* Br6CeKTl (space group P42nm, tetragonal): r2SCAN+rVV10 average QTAIM atomic volume of K 22.1 Å^3, average QTAIM atomic volume of Tl 32.4 Å^3, average QTAIM atomic volume of Ce 18.8 Å^3, average QTAIM atomic volume of Br 43.6 Å^3
* CIr2Si2Y2 (space group C2/m, monoclinic): r2SCAN average QTAIM atomic volume of Y 14.7 Å^3, average QTAIM atomic volume of Ir 21.9 Å^3, average QTAIM atomic volume of Si 16.0 Å^3, average QTAIM atomic volume of C 11.7 Å^3
* HfZrCTe (space group R3m): r2SCAN average QTAIM atomic volume of Hf 13.2 Å^3, average QTAIM atomic volume of Zr 14.4 Å^3, average QTAIM atomic volume of C 15.5 Å^3, average QTAIM atomic volume of Te 28.3 Å^3
* Zn5Ga8Al (space group I-4): r2SCAN average QTAIM atomic volume of Zn 15.5 Å^3, average QTAIM atomic volume of Ga 18.6 Å^3, average QTAIM atomic volume of Al 15.8 Å^3